formula	symmetry	system	method	calculated bandgap [eV]
MgPb2Sn2Se5	Imm2	(100) surface, 8.3 Å film	HSE	1.5
TaCoNi2	I-4m2	-	HSE	0.0
rhombohedral La2Sc3	R-3m	-	HSEsol	0.0
Ti7Rh	Immm	(100) surface, 4.6 Å film	HISS	0.0
orthorhombic TlTaSe3	Pnma	(001) face, 14.7 Å thick layer	HISS	1.2
K2CuCoH6	-	thin (11-20)-oriented layer, ~11 Å thick, indexed on the ordered crystal's axes, outermost H replaced by F	HISS	2.8
monoclinic Zr5NbC6	C2/m	(010) face, 4.9 Å thick layer	HSE	0.0
monoclinic GaAl3N3As	Pm	-	rSCAN	0.0